Formula, Symmetry, Method, Bulk modulus [GPa]
rhombohedral Na2ZnGeCl6, R3, PBEsol, 15